Simulation summary

In5N4P [R3m] (-2.25% uniaxial strain along [0001], other dimensions held) was studied in DFT (PBEsol), where its average DOS within approximately ±0.2 eV of the Fermi level equals 0.064 states/eV per atom, its E_strained − E_unstrained equals 5.906 meV atom⁻¹ and its uniaxial normal stress (compression negative) equals -4.899 GPa.